First-principles data

| Compound | Symmetry | Method | Result |
|---|---|---|---|
| C₁₂H₁₀Na₂O₆P₂ | #15 | r2SCAN+rVV10 shifted to the HSE06 gap | real part of the refractive index for E ∥ b at 589 nm 1.65; refractive index (589 nm, 26° from c) 1.79; refractive index at 589 nm in a direction 36° from the a axis 2.11 |
| TlTiSnCl₆ | #15 | r2SCAN+U+rVV10 | 300 K effective density of valence-band states N_V 4.3e+19 per cm³; valence-band separation E_v1 − E_v2 within the VBM spin channel 0.01 eV; absolute VBM↑–VBM↓ separation 0.76 eV |